| Crystal | Symmetry | Theory | net spin moment [μB/atom] |
|---|---|---|---|
| rhombohedral CsSn$_2$As$_2$ | R-3m, #166 | DFT-PBE | 0.0 |